r²SCAN+rVV10 gives the (001) surface of C14H14CoN2O8 (P-1) (ending in half a plane of O over H and Co, from the bulk band edges) a valence band maximum below the vacuum level of 4.56 eV. r2SCAN gives a randomly substituted solid solution of NiAl0.733Ga0.267 (Pm-3m, cubic) a mean nearest-neighbor Ni–Al bond distance of 2.48 angstrom and a mean nearest-neighbor Ni–Ga bond distance of 2.48 angstrom. r²SCAN+rVV10 with HSE06 band edges predicts that Ge on As's site in Ba3As14 (P21/c) (site 4e at 0.29 0.5 0.19, in the growth that favours it most) (remark: further charges may be stable) has a defect formation energy at the valence band maximum (q = +1) of 0.58 eV and a defect formation energy at the valence band maximum (q = -1) of 1.39 eV. DD-RSH-CAM predicts that an interstitial Li atom in beta-YF3 (remark: further charges may be stable) has an emission bandwidth at 300 K for hole capture by a center of charge 0 of 0.78 eV. r²SCAN+rVV10 gives the (021) surface of ScTeSe (Cmcm) (ending in Se over Te) a surface energy σ of 0.39 J m⁻². r2SCAN predicts that a (110) slab of scandium indium oxide Sc3InO (Pm-3m, cubic) (terminated by half a layer of Sc, with ScInO beneath) has a work function φ of 3.28 eV. r²SCAN with HSE06 band edges gives Sn on the Sr site in strontium tin sulfide SrSnS3 (Pnma, orthorhombic) (at the allowed chemical potentials that minimize its formation energy) (remark: further charges may be stable) a defect formation energy at the valence band maximum (q = +2) of 0.56 eV, a defect formation energy at the valence band maximum (q = +1) of 0.36 eV and a defect formation energy at the valence band maximum (q = 0) of 0.27 eV. HSE06 gives S replacing O in Ca4P6O19 (P-1, triclinic) (Wyckoff 2i, at 0.18 0.97 0.44 in direct coordinates) a trap level Et − Ev (+2/+1) of 1.14 eV, a trap depth Ec − Et (+2/+1) of 6.29 eV, a trap level Et − Ev (+1/0) of 1.31 eV, a trap depth Ec − Et (+1/0) of 6.13 eV, a trap level Et − Ev (0/-2) of 4.74 eV and a trap depth Ec − Et (0/-2) of 2.70 eV.